Simulation summary

formula & space group & functional & elastic tensor component C$_{11}$ [GPa] & elastic tensor component C$_{12}$ [GPa] & elastic tensor component C$_{44}$ [GPa] \\
\hline
InMgNi$_{4}$ & F$\bar{4}$3m & DFT-r2SCAN & 220 & 114 & 59.6 \\